Calculated properties

At the r²SCAN level, the (213̄4) surface of rhombohedral Mg₃TeO₆ (magnesium orthotellurate) in R3̄, no. 148 shows an E_surf of 1.51 J/m2.
At the r2SCAN+rVV10 level, orthorhombic Ca₃Sb₂O in Cmcm, no. 63 shows a shear modulus of 29 GPa and an elastic modulus (E) of 72 GPa.
According to PBEsol, with the gap widened to HSE06's, LiSbO3 in R-3 has a high-frequency dielectric constant with the band gap corrected to the HSE06 value of 3.2 and a static dielectric constant ε_0 with a scissor correction to the HSE06 gap of 10.2.
According to r²SCAN, tetragonal intermetallic Zr₄CoAg in P4/mmm, no. 123 has a shear modulus of 53 GPa and an elastic modulus (E) of 136 GPa.